crystal  symmetry  system  functional  remark  result
orthorhombic BaAu2GeSe4  I222  temperature: 300  Boltzmann equation in the hybrid HSE06  -  average κL at 300 K (HSE06, BTE) 0.58 W m-1 K-1; lattice thermal conductivity along the least conductive direction at 300 K (BTE, HSE06) 0.24 W m-1 K-1; lattice thermal conductivity anisotropy ratio κ_max/κ_min at 300 K (BTE, HSE06) 3.76; average phonon broadening relative to mode frequency at 300 K from the BTE with the HSE06 hybrid functional 3.74 %; relative coherence contribution to the lattice thermal conductivity at 300 K (BTE, HSE06) 12.08 %
rhombohedral MnZrO3  R3c  temperature: 300  Boltzmann equation in the hybrid HSE06  without scattering by spins  average κL at 300 K (HSE06, BTE) 6.86 W m-1 K-1; lattice thermal conductivity along the least conductive direction at 300 K (BTE, HSE06) 6.61 W m-1 K-1; lattice thermal conductivity anisotropy ratio κ_max/κ_min at 300 K (BTE, HSE06) 1.11
ilmenite-type magnesium metagermanate  R-3  temperature: 300, grain: 20  Boltzmann equation in the hybrid HSE06  -  average κL at 300 K (HSE06, BTE) 16.29 W m-1 K-1; lattice thermal conductivity along the least conductive direction at 300 K (BTE, HSE06) 13.92 W m-1 K-1; lattice thermal conductivity anisotropy ratio κ_max/κ_min at 300 K (BTE, HSE06) 1.26; average phonon broadening relative to mode frequency at 300 K from the BTE with the HSE06 hybrid functional 1.21 %; relative coherence contribution to the lattice thermal conductivity at 300 K (BTE, HSE06) 2.30 %; HSE06 mean lattice thermal conductivity κ_lat at 300 K including boundary scattering in 20 nm grains 5.62 W m-1 K-1
olivine-type CaYGaO4  Pnma  temperature: 300  Boltzmann equation in the hybrid HSE06  -  average κL at 300 K (HSE06, BTE) 9.16 W m-1 K-1; lattice thermal conductivity along the least conductive direction at 300 K (BTE, HSE06) 7.34 W m-1 K-1; lattice thermal conductivity anisotropy ratio κ_max/κ_min at 300 K (BTE, HSE06) 1.46; average phonon broadening relative to mode frequency at 300 K from the BTE with the HSE06 hybrid functional 1.57 %; relative coherence contribution to the lattice thermal conductivity at 300 K (BTE, HSE06) 4.83 %